Compound & Symmetry & Method & Result \\
\hline
Y$_{2}$Ag & Pnma, #62 & r²SCAN & total magnetic moment per atom 0.00 μB per atom \\
Sr$_{4}$CN$_{2}$Te$_{3}$ & R$\bar{3}$m, #166 & a learned potential, on a structure that the potential relaxed and DFT didn't & volume of the MLFF-optimized structure without DFT optimization 28.27 Å³ per atom; MLFF formation energy E$_{form}$ of the MLFF-optimised structure without DFT re-optimisation -1.520 eV/atom; MLP-predicted formation energy with respect to competing phases for a structure relaxed by the MLP only, without DFT 52 meV atom⁻¹ \\
W$_{2}$O$_{5}$Cl$_{2}$ & Fmm2, #42 & HSE06 & calculated smallest direct band-gap energy E$_{g}$,dir 3.38 eV \\
Ti$_{4}$Re$_{2}$Hg & P4/nmm, #129 & r2SCAN+rVV10 & enthalpy of formation -0.29 eV/atom \\